DFT results

cubic gallium arsenide, vacant Ga site, charge -1, spin 1, about C3v symmetry, nucleus: As with 4 Ga at 2.45 to 2.47 Å, 4.12 Å from the atom with the most spin, mean of 3 alike
functional: r2SCAN on HSE06 geometries
remark: probably depends on the cell's size
quadrupole coupling eQVzz/h of ⁷⁵As: 8.55 MHz
net spin on the atom (in its Voronoi cell): 0.031 electrons

low quartz (silica), complex of an As atom occupying a Si lattice site and interstitial F, charge +1, spin 1/2, about C1 symmetry, nucleus: As with 4 O at 1.68 to 1.69 Å, part of the defect, 2.35 Å from the atom with the most spin
functional: r2SCAN on HSE06 geometries
quadrupole coupling eQVzz/h of ⁷⁵As: 32.5 MHz
net spin on the atom (in its Voronoi cell): -0.004 electrons